Calculated properties

Mg5Au (P4/mmm) was studied in MS-B86bl, where its ΔE$_{f}$ equals -0.2 eV per atom. As$_{2}$Mo (Pa$\bar{3}$) was studied in DFT (r2SCAN), where its ΔE$_{f}$ equals 0.2 eV per atom. Within DFT-PBEsol, Cl$_{6}$HfHg (R$\bar{3}$) is found to have a ΔE$_{f}$ of -1.4 eV per atom. AgMgPtZn (F$\bar{4}$3m) was studied in DFT-PBEsol, where its ΔE$_{f}$ equals -0.4 eV per atom. Within DFT (r2SCAN), ordered BeZn$_{0.25}$Cd$_{0.75}$Se$_{2}$ (P1) is found to have a ΔE$_{f}$ of -0.8 eV per atom. Within PET-OMAD-S (machine-learned potential), Mo$_{5}$NbTa$_{2}$ (I4/mmm) is found to have a ΔE$_{f}$ of -0.1 eV per atom. Within r²SCAN-L, Cl$_{6}$Rb$_{2}$Ti (P$\bar{3}$m1) is found to have a ΔE$_{f}$ of -2.0 eV per atom. Measurements on Cl6Rb2Ti (Fm-3m) find a formation enthalpy of -1767 kJ/mol. GaMg$_{2}$Pd$_{2}$ (Immm) was studied in DFT (r2SCAN), where its ΔE$_{f}$ equals -0.6 eV per atom. CaGaZn$_{3}$ (I4mm) was studied in WC (remark: doubtful: it includes the strain energy of another functional's geometry), where its ΔE$_{f}$ equals -0.3 eV per atom. O$_{4}$SiSr$_{2}$ (I4/mmm) was studied in DFT (LDA) (remark: doubtful: it includes the strain energy of another functional's geometry), where its ΔE$_{f}$ equals -3.4 eV per atom. In the lab, O4SiSr2 (phase not stated) shows a formation enthalpy of -549.99 kcal/mol (298 K). AlFeMn$_{2}$ (P4/mmm) was studied in hybrid DFT (HSE06) (remark: doubtful: it relaxed to a cell whose proportions differ from the given one's by over 8%), where its ΔE$_{f}$ equals -0.1 eV per atom. Within hybrid DFT (HSE06), ordered Nb$_{0.5}$Ta$_{0.5}$Mo$_{2}$ (Cmmm) is found to have a ΔE$_{f}$ of -0.2 eV per atom.